Computed values

Q: What does r²SCAN give for an O atom (bonded to 3 In; to 4 In without the defect; 3.52 Å from the defect) at interstitial H (charge +1; as a hydroxyl; nearest metals In at 2.7 Å, In at 2.8 Å, In at 2.8 Å, Ga at 3.0 Å and In at 3.2 Å) in amorphous In-Ga-O with In:Ga = 3:1 (remark: such values missed their lab check; a learned potential made the glass; includes a lasting rearrangement of the glass)?
A: The NQCC C_Q for ¹⁷O is 4.27 MHz and the quadrupolar asymmetry parameter η<sub>Q</sub> is 0.58.

Task: estimate the CCSD(T)//ωB97X-D3(BJ) result for the gas-phase ion-pair formation e⁻ + MgCl(NHMe) → Mg(NHMe)⁺ + Cl⁻ + e⁻ (remark: not checked against measurements).
Answer: thermochemical threshold E<sub>th</sub>(0 K) 8.32 eV

Task: estimate the RPBE result for Zn grown pseudomorphically on Ag(110) (remark: the same calculation in r2SCAN+rVV10 missed its lab check on wetting).
Answer: differential formation energy per atom of monolayer 1, unstrained bulk metal reference (wetting if negative) -0.09 eV, Δγ for the first monolayer, bulk-metal reference -0.12 J m⁻², E<sub>b</sub> per atom at 1 ML vs. free atoms (positive = bound) 0.83 eV and overlayer-to-subsurface energy difference per atom, E<sub>sub</sub> − E<sub>surf</sub>, for the first ML capped by one substrate layer 0.05 eV

Q: What does r²SCAN give for interstitial Cl in amorphous In2O3 (at a site where it rests at charge -1 as a chloride ion, with Cl bonded to In at 2.58 Å, In at 2.60 Å, In at 2.96 Å, Fermi level at the conduction band minimum, against ½Cl2) (remark: a learned potential made the glass; not checked against measurements; one site in one model)?
A: The ΔE<sub>f</sub> (charge -1) is -0.29 eV.

Task: estimate the transition-state theory on rev-vdW-DF2//r2SCAN+rVV10 result for the reaction [C2H5O]* + Ru(EtCp)2 → EtCp* + [C2H5O]Ru(EtCp) (Ru(EtCp)2 = bis(ethylcyclopentadienyl)ruthenium) at a full inhibitor layer of ethanol (bound by EtOH → C2H5O* + ½ H2; 5.4 per nm²), less one molecule per cell, on clean Co(0001) surface (surface cell area 1.47 nm², p = 10 Pa) (remark: not checked against measurements; a lower path may exist; from a constrained structure, not a true saddle; the final products' energy is unknown; the reference layer relaxed to a lower form; with estimated vibrations).
Answer: log10 of the net turnover frequency in s⁻¹ at 150 °C, neglecting competing reactions -42.1, log10 of the net turnover frequency in s⁻¹ at 250 °C, neglecting competing reactions -34.3 and log10 of the net turnover frequency in s⁻¹ at 350 °C, neglecting competing reactions -29.0

Q: What does RPBE on r2SCAN+rVV10 geometries give for one Ru atom on free-standing monolayer 1H-MoS2 with a 21.8° tilt boundary of pentagons and heptagons, with S-S bonds (remark: not checked against measurements; assumes that the spin changes freely; leaving the opening costs more)?
A: The cross-layer diffusion barrier from the global-minimum site is 1.28 eV.

Q: What does r²SCAN give for the point defect Sr<sub>Mg</sub> in periclase (MgO) (electrically neutral)?
A: The isotropic on-site force constant of Sr is 20.5 eV/Å².

Q: What does rev-vdW-DF2 give for atomic H coadsorbed with 6.0 preadsorbed N atoms per nm² on Rh(111) (periodic surface cell of 1.01 square nanometres) (remark: this method missed its lab check on clean surfaces; the layer rearranges into a lower form than its reference)?
A: The formation energy referenced to gas-phase H<sub>2</sub> is -0.33 eV and the change in adsorbate binding energy from the clean surface (positive = weakened, negative = strengthened) is 0.19 eV.

Task: estimate the r2SCAN+rVV10 result for (cyclopentadienyl)tris(dimethylamido)hafnium adsorbed on a full inhibitor layer of isopropanol (bound by iPrOH → C3H7O* + ½ H2; 3.8 per nm²), less one molecule per cell, on bare Ru(0001) (1.57 nm² cell).
Answer: minimum interatomic distance between C of the adsorbed molecule and Ru of the substrate surface 2.17 Å, h(Hf) of the precursor above the uppermost heavy atom of the unperturbed layer 0.7 Å and adsorbate net charge from Bader analysis -0.35 e

Task: estimate the PBEsol result for the polar Pca2₁ phase of Hf<sub>0.5</sub>Zr<sub>0.5</sub>O<sub>2</sub> with 3.12 cat.% Mg and compensating vacancies on 1.56% of O sites ((001) film, +3% biaxial strain, Zr<sub>16</sub>Hf<sub>15</sub>MgO<sub>63</sub> SQS cell, single domain, axis 1 = long axis, axis 3 ∥ P (fluorite reference)) (remark: not checked against measurements).
Answer: d<sub>33</sub>,f along the film normal -7.47 pm/V

Q: What does LAK + Boltzmann transport with a constant relaxation time give for the bismuth palladium oxide BiPd<sub>2</sub>O<sub>4</sub> (P-1) (r2SCAN-relaxed structure, a < b < c) (remark: the same calculation in r2SCAN missed its lab check on Hall coefficients for a constant mean free path; it has a gap, or nearly one, in some functional, so may be no metal; a component's sign depends on the scattering that is assumed; so anisotropic that a polycrystal's value can lie far from the mean)?
A: The ordinary ⟨R<sub>H</sub>⟩ (295 K, B → 0, orientation average) is -42.1 ×10⁻¹⁰ m³/C.

Q: What does HSE06 ΔSCF give for an O atom (bonded to 1 H at 0.97 Å, 1 Al at 1.96 Å and 2 In at 2.19 to 2.46 Å; bonded to the added H; 0.5 Å into the amorphous Al2O3 from the interface) at interstitial H (charge +1; 1.2 Å into the amorphous Al2O3 from the interface) in a stack of amorphous Al2O3 on amorphous In3GaZn2O8 (remark: atoms' shifts narrowly missed their lab check; one small model of the interface; includes a wider rearrangement of the stack)?
A: The O 1s chemical shift relative to the same atom in the absence of the defect is 2.09 eV.

Q: What does a collision-limit estimate on ωB97M-V//PBE0-D3(BJ) give for the gas-phase reaction SiH3(NsBu2) → SiH3 + NsBu2 (remark: not checked against measurements)?
A: The common logarithm of an upper bound on the high-pressure-limit rate constant in s⁻¹ at 200 °C is -21.6, the common logarithm of an upper bound on the high-pressure-limit rate constant in s⁻¹ at 300 °C is -14.5 and the common logarithm of an upper bound on the high-pressure-limit rate constant in s⁻¹ at 400 °C is -9.5.

Task: estimate the harmonic transition-state theory on rev-vdW-DF2 result for Ta(CH<sub>3</sub>)<sub>2</sub>NCl<sub>2</sub>* → Ta(CH<sub>3</sub>)NCl<sub>2</sub>* + CH<sub>3</sub>* on the N-terminated ε-TaN(10-11) surface (remark: this method missed its lab check on barriers).
Answer: log10 of the forward rate constant in s⁻¹ at 200 °C 9.6, log10 of the forward rate constant in s⁻¹ at 300 °C 10.2, log10 of the forward rate constant in s⁻¹ at 400 °C 10.7 and log10 of the reverse reaction rate per site in s⁻¹ at unit coverages and 300 °C 0.0

Q: What does r2SCAN+rVV10 with HSE06 band edges give for the point defect Ni<sub>i</sub> in GeAsSe (Pnna) (at the chemical-potential limit giving the lowest formation energy, Δμ(Ni) = -0.64 eV (elemental reference)) (remark: a lower state may be missing; not checked against measurements)?
A: The energy of formation for net charge +2 with the electron chemical potential at the VBM is 0.34 eV, the energy of formation for net charge +1 with the electron chemical potential at the VBM is 0.56 eV, the energy of formation for net charge 0 with the electron chemical potential at the VBM is 1.46 eV and the ΔH<sub>f</sub> (E<sub>F</sub> = E<sub>VBM</sub> + E<sub>g</sub>/2) is 1.46 eV.

Task: estimate the HSE06-D3//r2SCAN+rVV10 result for CHF<sub>3</sub> on the AlN(0001) surface with 3/4 ML NH<sub>2</sub> and 1/4 ML NH<sub>3</sub> on the top Al atoms (not dissociated, surface concentration 1.00E14 cm-2) (remark: not checked against measurements; the slab has an unscreened polarization field).
Answer: adsorption energy E<sub>ads</sub> (negative = exothermic) -0.22 eV